Calculated properties

## ε-NbN in P63/mmc, (10-12) surface
DFT (r2SCAN) results
work function: 3.71 eV
experiment: NbN (phase not stated): work function 3.92 eV

## rhombohedral Hf2ZrN2 in #166, (0001) surface
r²SCAN+rVV10 results
work function: 4.74 eV

## tetragonal Sc2CoAl4Ge2 in #139, (001) surface, without spin polarization
DFT (r2SCAN) results
work function: 3.23 eV

## orthorhombic Ba3Pt4Sb4 in #71, (015) surface
r²SCAN+rVV10 results
work function: 3.82 eV

## monoclinic Th5Pd2 in #15, (201) surface
DFT (LDA) results
work function: 3.65 eV

## hexagonal Ti5ZnGa3 in #193, (0001) surface
DFT (r2SCAN) results
work function: 3.59 eV

## Mg2HfTa3N6 in P63/mcm, (11-22) surface
DFT (r2SCAN) results
work function: 4.08 eV

## tetragonal Cu3GaS4 in #121, (102) surface
DFT (r2SCAN) results
work function: 5.83 eV